CuBr2 (C2/m) by RPBE//rev-vdW-DF2 (remark: not checked against measurements; has imaginary modes; open d shells are described poorly without a U) -> formation free energy at 200 °C including harmonic vibrational contributions, with solid Cu and Br2 gas at 1 bar as reference states -0.055 eV/atom, formation free energy at 300 °C including harmonic vibrational contributions, with solid Cu and Br2 gas at 1 bar as reference states -0.012 eV/atom, formation free energy at 400 °C including harmonic vibrational contributions, with solid Cu and Br2 gas at 1 bar as reference states 0.030 eV/atom
β-Mo8O23 by rev-vdW-DF2 (remark: not checked against measurements; its phonons are doubtful) -> formation free energy at 200 °C including harmonic vibrational contributions, with solid Mo and O2 gas at 1 bar as reference states -1.734 eV/atom, formation free energy at 300 °C including harmonic vibrational contributions, with solid Mo and O2 gas at 1 bar as reference states -1.669 eV/atom, formation free energy at 400 °C including harmonic vibrational contributions, with solid Mo and O2 gas at 1 bar as reference states -1.604 eV/atom
rhombohedral Ti8C5 (R-3m, #166) by RPBE//rev-vdW-DF2 (remark: not checked against measurements) -> harmonic formation free energy at 200 °C -0.718 eV/atom, harmonic formation free energy at 300 °C -0.714 eV/atom, harmonic formation free energy at 400 °C -0.709 eV/atom
monoclinic tantalum(V) chloride (C2/m, #12) by RPBE//rev-vdW-DF2 (remark: not checked against measurements; has imaginary modes) -> formation free energy at 200 °C including harmonic vibrational contributions, with solid Ta and Cl2 gas at 1 bar as reference states -0.967 eV/atom, formation free energy at 300 °C including harmonic vibrational contributions, with solid Ta and Cl2 gas at 1 bar as reference states -0.904 eV/atom, formation free energy at 400 °C including harmonic vibrational contributions, with solid Ta and Cl2 gas at 1 bar as reference states -0.842 eV/atom
cubic Ti4P3 (I-43d, #220) by r2SCAN+rVV10//rev-vdW-DF2 (remark: not checked against measurements) -> ΔG_f(200 °C) in the harmonic approximation, relative to solid Ti and black P -1.260 eV/atom, ΔG_f(300 °C) in the harmonic approximation, relative to solid Ti and black P -1.256 eV/atom, ΔG_f(400 °C) in the harmonic approximation, relative to solid Ti and black P -1.251 eV/atom
O1-CoO2 (P-3m1) by optB88-vdW//rev-vdW-DF2 (remark: not checked against measurements; has imaginary modes; open d shells are described poorly without a U) -> formation free energy at 200 °C including harmonic vibrational contributions, with solid Co and O2 gas at 1 bar as reference states -0.760 eV/atom, formation free energy at 300 °C including harmonic vibrational contributions, with solid Co and O2 gas at 1 bar as reference states -0.697 eV/atom, formation free energy at 400 °C including harmonic vibrational contributions, with solid Co and O2 gas at 1 bar as reference states -0.636 eV/atom
Mo3P (I-42m) by RPBE//rev-vdW-DF2 (remark: not checked against measurements) -> ΔG_f(200 °C) in the harmonic approximation, relative to solid Mo and black P -0.352 eV/atom, ΔG_f(300 °C) in the harmonic approximation, relative to solid Mo and black P -0.352 eV/atom, ΔG_f(400 °C) in the harmonic approximation, relative to solid Mo and black P -0.353 eV/atom
orthorhombic molybdenum dibromide (Cmce, #64) by RPBE//rev-vdW-DF2 (remark: not checked against measurements) -> formation free energy at 200 °C including harmonic vibrational contributions, with solid Mo and Br2 gas at 1 bar as reference states -0.390 eV/atom, formation free energy at 300 °C including harmonic vibrational contributions, with solid Mo and Br2 gas at 1 bar as reference states -0.335 eV/atom, formation free energy at 400 °C including harmonic vibrational contributions, with solid Mo and Br2 gas at 1 bar as reference states -0.281 eV/atom
monoclinic vanadium(IV) chloride (P21/c, #14) by rev-vdW-DF2 (remark: not checked against measurements; open d shells are described poorly without a U) -> formation free energy at 200 °C including harmonic vibrational contributions, with solid V and Cl2 gas at 1 bar as reference states -1.013 eV/atom, formation free energy at 300 °C including harmonic vibrational contributions, with solid V and Cl2 gas at 1 bar as reference states -0.959 eV/atom, formation free energy at 400 °C including harmonic vibrational contributions, with solid V and Cl2 gas at 1 bar as reference states -0.906 eV/atom
tetragonal Zr2Zn (I4/mmm, #139) by optB88-vdW//rev-vdW-DF2 (remark: not checked against measurements; has imaginary modes) -> harmonic formation free energy at 200 °C -0.183 eV/atom, harmonic formation free energy at 300 °C -0.183 eV/atom, harmonic formation free energy at 400 °C -0.182 eV/atom
γ-brass Ir2Zn11 by RPBE//rev-vdW-DF2 (remark: not checked against measurements) -> harmonic formation free energy at 200 °C -0.171 eV/atom, harmonic formation free energy at 300 °C -0.168 eV/atom, harmonic formation free energy at 400 °C -0.166 eV/atom
WC-type ruthenium monocarbide by rev-vdW-DF2 (remark: not checked against measurements; has imaginary modes) -> harmonic formation free energy at 200 °C 0.522 eV/atom, harmonic formation free energy at 300 °C 0.516 eV/atom, harmonic formation free energy at 400 °C 0.508 eV/atom
trigonal Ti6O (P-31c, #163) by optB88-vdW//rev-vdW-DF2 (remark: not checked against measurements) -> formation free energy at 200 °C including harmonic vibrational contributions, with solid Ti and O2 gas at 1 bar as reference states -0.803 eV/atom, formation free energy at 300 °C including harmonic vibrational contributions, with solid Ti and O2 gas at 1 bar as reference states -0.786 eV/atom, formation free energy at 400 °C including harmonic vibrational contributions, with solid Ti and O2 gas at 1 bar as reference states -0.770 eV/atom
rhombohedral cobaltous oxide (R3m, #160) by r2SCAN+rVV10//rev-vdW-DF2 (remark: not checked against measurements; has imaginary modes; open d shells are described poorly without a U) -> formation free energy at 200 °C including harmonic vibrational contributions, with solid Co and O2 gas at 1 bar as reference states -0.983 eV/atom, formation free energy at 300 °C including harmonic vibrational contributions, with solid Co and O2 gas at 1 bar as reference states -0.946 eV/atom, formation free energy at 400 °C including harmonic vibrational contributions, with solid Co and O2 gas at 1 bar as reference states -0.910 eV/atom
V4O7 (P-1) by rev-vdW-DF2 (remark: not checked against measurements; open d shells are described poorly without a U) -> formation free energy at 200 °C including harmonic vibrational contributions, with solid V and O2 gas at 1 bar as reference states -2.201 eV/atom, formation free energy at 300 °C including harmonic vibrational contributions, with solid V and O2 gas at 1 bar as reference states -2.141 eV/atom, formation free energy at 400 °C including harmonic vibrational contributions, with solid V and O2 gas at 1 bar as reference states -2.081 eV/atom
monoclinic platinum triiodide (C2/c, #15) by RPBE//rev-vdW-DF2 (remark: not checked against measurements) -> formation free energy at 200 °C including harmonic vibrational contributions, with solid Pt and I2 gas at 1 bar as reference states 0.188 eV/atom, formation free energy at 300 °C including harmonic vibrational contributions, with solid Pt and I2 gas at 1 bar as reference states 0.247 eV/atom, formation free energy at 400 °C including harmonic vibrational contributions, with solid Pt and I2 gas at 1 bar as reference states 0.306 eV/atom